compound; space group; system; theory; remark; result
2H-molybdenum disulfide; P6_3/mmc, no. 194; Ca-on-Mo substitution; HSE06 hybrid DFT; a further charge may be stable; highest stable charge 0.00 e
L12 LuAl3; -; -; TASK; not checked against measurements; "ballistic conductance per area (across the (001) plane) 0.555 ×10¹⁵ S/m²; ballistic conductance per area (across the (110) plane) 0.548 ×10¹⁵ S/m²; ballistic conductance per area (across the (111) plane) 0.521 ×10¹⁵ S/m²; ballistic conductance per area (mean over all planes) 0.545 ×10¹⁵ S/m²"
gaseous pentakis(dimethylamido)niobium (Nb(NMe2)5); -; "C atom (bonded to 3 H and N; one of 10 alike), isolated, in vacuum"; r2SCAN ΔSCF on r2SCAN+rVV10 geometries; its lab check passed, but lacked some of these elements; "core-level C 1s binding energy (from the vacuum level, calibrated to one measured line) 290.57 eV; core-level C 1s binding-energy shift (relative to C bonded to 4 H in gaseous CH4) -0.27 eV; initial-state part of the C 1s shift (relative to C bonded to 4 H in gaseous CH4) 0.84 eV; final-state (screening) part of the C 1s shift (relative to C bonded to 4 H in gaseous CH4) -1.11 eV"
Cl-covered Si0.5Ge0.5(100)-(2×1) in which both atoms of every dimer carry one Cl each; -; reaction Cl* + SiH2Cl2 → H* + SiHCl3, lateral cell area 1.22 nm², under 10 Pa of gas; transition-state theory on HSE06-D3(BJ)//r2SCAN+rVV10; "r2SCAN+rVV10 missed its lab check on sticking probabilities; one random arrangement of the alloy"; "Arrhenius activation energy of the reaction from the adsorbed state (250 °C) 1.30 eV; log10 of the rate constant of the reaction from the adsorbed state in s⁻¹ (250 °C) -1.1; log10 of the reverse rate constant in s⁻¹ (250 °C) -3.9; log10 of the reaction probability per collision (250 °C) -14.7"
Ni(111) with adsorbed CH2NH; -; -; detailed balance with unit sticking on rev-vdW-DF2; this method missed its lab check on binding energies; "log10 of the desorption rate constant in s⁻¹ (200 °C) 3.6; log10 of the desorption rate constant in s⁻¹ (300 °C) 6.0; log10 of the desorption rate constant in s⁻¹ (400 °C) 7.7"
HfO2/GaAs(001) stack (Ga-terminated substrate); -; "Hf atom (bonded to 7 O at 2.05 to 2.38 Å and 1 H at 2.43 Å; 2.3 Å into the amorphous HfO2 from the interface) in a stack"; HSE06 ΔSCF; "atoms' shifts narrowly missed their lab check; one small model of the interface; the frozen core made Hf's shifts 21% too large in test molecules"; core-level Hf 4f binding-energy shift (relative to the mean line inside the amorphous HfO2) -0.13 eV
CH2N* on the Ni-terminated δ-Ni2Si(100) surface (axes b < a < c); -; -; optB88-vdW//rev-vdW-DF2; the same calculation in rev-vdW-DF2 missed its lab check; formation energy (against CH4(g), NH3(g) and H2(g)) 1.31 eV
CsCl-type PdLu; -; DFT-r2SCAN optimised crystal structure; LAK + Boltzmann transport with a constant relaxation time; the same calculation in r2SCAN missed its lab check on Hall coefficients for a constant mean free path; ordinary weak-field Hall coefficient at 295 K (negative if electron-like) -0.623 ×10⁻¹⁰ m³/C
gaseous NbBr2; -; -; PBE0-D3(BJ); -; "dipole moment 0.51 D; HOMO energy -6.46 eV; calculated HOMO-LUMO gap 3.33 eV; zero-point energy 3.4 kJ/mol; standard entropy at 298 K 328 J/(mol K); harmonic wavenumber of the strongest infrared band 324 cm-1"
CF4/RuAl(110), clean surface; -; molecular adsorption, coverage 1.00 nm⁻²; r2SCAN+rVV10; -; "net Bader charge on the adsorbate -0.05 e; work function change on adsorption -0.15 eV"
gas-phase reaction Sc(Me-amd)3 → ScH(Me-amd)2 + CH3NC(CH3)NCH2; -; Me-amd: N,N'-dimethylacetamidinate; ωB97M-V//PBE0-D3(BJ); not checked against measurements; reaction enthalpy at 298 K 315.0 kJ/mol
beta-Si3N4 (0001) (clean surface); -; C atom (bonded to H and 2 C, and to Si of the surface) of intact adsorbed acetylacetone (enol), adsorbate coverage of 0.67 per nm²; r2SCAN+rVV10; "the surface is metastable, as it has a lower form; at best metastable, as a reacted form is lower"; "bond length C-H 1.09 Å; shortest bond length C-C 1.45 Å; longest bond length C-C 1.56 Å; bond length C-Si (to the surface) 2.00 Å; height above the adsorbate-free surface's top heavy atom 1.3 Å"